Computed values

[rev-vdW-DF2] H-H bond scission in adsorbed H₂ to give 2 H* on Ir(211) precovered by 9.1 O nm⁻², slab area 1.09 × 10⁻¹⁴ cm² per cell (remark: this method missed its lab check on clean surfaces' barriers; the layer has a lower arrangement that the search missed; the search may have missed a lower arrangement of the layer; the saddle is mainly another motion than the bond's breaking; the clean surface's value is doubtful): energy of the transition state less that on the clean surface, both relative to the gas = 0.00 eV
[r²SCAN+rVV10//rev-vdW-DF2] MoNF₅* + H* → MoNF₄* + HF* on the Mo/N-terminated β-Mo₂N(001) surface (remark: this method puts whole depositions too far uphill; may include the slab's own magnetism): reaction energy (each species adsorbed separately) = 0.24 eV
[RPBE//rev-vdW-DF2] the reaction Ru(cyclo[CCHCHCHCHCH])(chd)* → Ru(chd)* + cyclo[CCHCHCHCHCH]* on Ru(0001) precovered with 7.5 CO per nm², 1.59 nm² cell, chd: 1,3-cyclohexadiene (remark: an adsorbate's ring lies on the surface, and has nearly left its metal): activation barrier from the adsorbed reactant = 0.91 eV
[r²SCAN+rVV10] 4H-SiC(0001):OH (1 OH per top Si), band of the umbrella of CH3 bonded to N (mixed with the antisymmetric deformation of CH3 bonded to N; 6 modes per cell) at the reacting site after the step O-H* + Hf(NMe2)4 → O-Hf(NMe2)3* + HNMe2, computational cell 1.0 nm² in area (remark: an idealized termination; the product may have lower forms): harmonic wavenumber (intensity-weighted mean) = 1442 cm-1, harmonic wavenumber with D in place of H = 1076 cm-1
[r²SCAN+rVV10] α-cristobalite SiO2(101) with 4.9 single silanols per nm², reaction O-W(NtBu)2(NMe2)* + NH2 → O-W(NtBu)2(NMeCH2)* + NH3 (hydrogen abstraction by a radical; following O-H* + W(NtBu)2(NMe2)2 → O-W(NtBu)2(NMe2)* + HNMe2; the grafted W is bonded to one O of the surface), 1.63 nm² cell (remark: not checked against measurements; depends by tenths of an eV on whether the radical is hydrogen-bonded; depends on whether the radical takes a hydrogen bond): activation barrier (from the adsorbed state) = 0.16 eV, transition-state energy (relative to the separated reactants) = -0.04 eV, reverse barrier (from the adsorbed products) = 0.97 eV, overall barrier (largest rise from any state to a later one, desorption included) = 0.20 eV
[DD-PBE0 on HSE06 geometries] wurtzite GaN, Pd_Ga center, charge +1, spin 1, about C3v symmetry, nucleus: Pd with 4 N at 1.97 to 2.06 Å, part of the defect and with the most spin (remark: transition-metal guests' couplings missed their lab check; the orbital term is left out, and may be large): axial ¹⁰⁵Pd hyperfine coupling b (A∥ = a + 2b) = 20.2 MHz
[r²SCAN+rVV10] bare InAs(110) surface, band of the torsion of CH3 bonded to N (mixed with the In-N stretch of N bonded to two C and In; skeletal bend at N bonded to two C and In; one mode per cell) at the reacting site after the step SiMe3(NMe2) → SiMe3* + NMe2*, computational cell 1.6 nm² in area (remark: not checked against measurements; the product may have lower forms): infrared intensity (per cell, field normal to the surface) = 2.7 km/mol
[r²SCAN on r²SCAN+rVV10 geometries] bare Mo(110), N atom (bonded to 2 C and Si, and to Mo of the surface) of intact adsorbed SiH3(NEt2), coverage 0.89 per nm² (remark: at best metastable, as a reacted form is lower): Bader charge of N (ground state) = -1.45 e, Bader charge of N (with the core hole, counting its charge) = -1.29 e, adsorbate's gain of Bader electrons with the core hole (which overstates the charge transfer) = 0.62
[ωB97X-D3(BJ)] the product complex of the gas-phase abstraction NiCl2 + GeH3 → NiCl + GeH3Cl, doublet: entropy at 298 K and 1 bar relative to the separated reactants = -136.7 J/(mol K), Ni-Ge distance (additional bond between the two reactants) = 2.41 Å, Ni-Ge Mayer bond order (additional bond between the two reactants) = 0.43, Ni-H distance (additional bond between the two reactants) = 1.67 Å, Ni-H Mayer bond order (additional bond between the two reactants) = 0.34, total Hirshfeld charge on the first reactant's atoms = -0.34 e
[r²SCAN] W substituting for Cu at the Σ5 (310)[001] symmetric tilt grain boundary in θ-CuAl2, 1.1 solute atoms per nm² (remark: may include another fault beside the boundary): shortest W-Al distance = 2.51 Å, shortest W-Cu distance = 2.77 Å, expansion normal to the boundary, relative to the clean one = -0.02 Å
[DD-r²SCAN] α-Al₂O₃, nearest-neighbor N_O–Zn_Al pair, lowest-energy configuration for each charge state (remark: not checked against measurements): relaxation volume (charge 0) = 7.8 Å³
[ωB97M-V//ωB97X-D3(BJ)] formation of SiH₂ClSiCl₃ from SiHCl₃ and SiHCl via gas-phase insertion: Eckart tunneling factor at the highest transition state (100 °C) = 1, Eckart tunneling factor at the highest transition state (200 °C) = 1, Eckart tunneling factor at the highest transition state (300 °C) = 1, Eckart tunneling factor at the highest transition state (400 °C) = 1
[G0W0@ωB97X-D3(BJ)//ωB97X-D3(BJ)] gaseous Cu(OAc)2, name: bis(acetato)copper (remark: not checked against measurements): binding energy of occupied level 1 (counted from the highest, with levels of like energy grouped) = 10.0 eV, binding energy of occupied level 2 (counted from the highest, with levels of like energy grouped) = 10.9 eV, binding energy of occupied level 3 (counted from the highest, with levels of like energy grouped) = 11.2 eV, binding energy of occupied level 4 (counted from the highest, with levels of like energy grouped) = 11.4 eV, binding energy of occupied level 5 (counted from the highest, with levels of like energy grouped) = 11.6 eV, binding energy of occupied level 6 (counted from the highest, with levels of like energy grouped) = 11.9 eV
[rev-vdW-DF2] bare AlN(101̄0) surface, band of the C-H stretch of CH3 bonded to N (the highest in wavenumber of 6 such; one mode per cell) at the reacting site after the step Hf(NMe2)4 → Hf(NMe2)3* + NMe2*, computational cell 0.9 nm² in area (remark: the product may have lower forms): mean length of the stretching bonds = 1.090 Å
[G0W0@ωB97X-D3(BJ)//ωB97X-D3(BJ)] gaseous GeCl2(SMe2), name: dichloro(dimethyl sulfide)germanium: binding energy of occupied level 13 (counted from the highest, with levels of like energy grouped) = 16.8 eV
[transition-state theory with Eckart tunneling on ωB97M-V//ωB97X-D3(BJ)] gas-phase ligand exchange Ru(CH2CHCH2)2(cod) + SiH3N(CH3)2 → Ru(CH2CHCH2)(N(CH3)2)(cod) + SiH3CH2CHCH2, cod: 1,5-cyclooctadiene (remark: not checked against measurements; part of the path wasn't followed, so the barrier may be higher): log10 of the reaction probability per collision (100 °C, high-pressure limit) = -32.8, log10 of the reaction probability per collision (200 °C, high-pressure limit) = -27.5, log10 of the reaction probability per collision (300 °C, high-pressure limit) = -24.0, log10 of the reaction probability per collision (400 °C, high-pressure limit) = -21.5